Simulation summary

Formula	Space group	Functional	Atomic volume [Å³/atom]
tetragonal GaZn2SrGe	I4mm	LAK	21.0